DFT results

r²SCAN+rVV10 predicts that a film of Cs2TeCl6 (111) on hexagonal CdSe (10-10) has an ideal work of separation (W_sep) of 0.214 J m⁻², a shortest interatomic distance across the interface of 2.74 Å and a dipole-induced potential shift at the interface of -0.852 eV.